Calculated properties

We ran r2SCAN meta-GGA on RbYHgTe3 in Cmcm and found that its volume per atom is 36.2 Å³/atom. When Al4AsP3 in P-43m is calculated with HSEsol, the calculated direct gap Eg^dir is 1.85 eV, the crystallographic density Dx is 2.75 g/cm^3 and the decomposition energy ΔEd (compound minus competing phases) is 5 meV per atom. When Na4LiAu3O4 in Cm is calculated with r²SCANh, the volume per atom is 16.4 Å³/atom. When NaBiMo2O8 in I-4 is calculated with r2SCAN meta-GGA, the net spin moment is 0.00 Bohr magnetons per atom.